Calculated properties

Formula & Symmetry & Theory & Electron effective mass [electron masses] \\
\hline
Pb5SeTe4 & R3m & DFT-r2SCAN & 0.36 \\